First-principles data

SrTiO3 in P4/mbm by PBE -> computed band gap 1.8 eV [experimental value: SrTiO3 (perovskite, Pm-3m): band gap = 3.3 eV]
In2GaAlS6 in Cm, +3% (010) biaxial strain by PBEsol -> computed band gap 1.0 eV
SnO in F-43m by HSE03 -> computed band gap 0.0 eV [experimental value: SnO (P4/nmm): band gap = 0.7 eV (indirect, optical absorption)]
SnGe2SiO8 in P2 by PBEsol -> computed band gap 1.7 eV